The neutral Ru vacancy (site 2 of 2) in Ru2Si in Pnma (24-atom cell, Ru-rich) was studied in PET-OMat-S (machine-learned potential), where its defect formation enthalpy ΔHf equals 1.61 eV.
The neutral Ti vacancy (14-fold site) in Ti6BSi2 in P-62m (27-atom cell, from the pure elements) was studied in DFT-LDA (remark: doubtful: it includes the strain energy of another functional's geometry), where its defect formation enthalpy ΔHf equals 4.17 eV.
A neutral Sn-on-Cd antisite in CdSnO3 in C2/m (30-atom cell, from the pure elements) was studied in DFT (PBE) (remark: doubtful: it includes the strain energy of another functional's geometry), where its defect formation enthalpy ΔHf equals 0.34 eV.
A neutral C-on-N antisite (site 3 of 3) in Ta3CN2 in Pmm2 (24-atom cell, from the pure elements) was studied in SevenNet-l3i5 (machine-learned potential), where its defect formation enthalpy ΔHf equals 2.21 eV.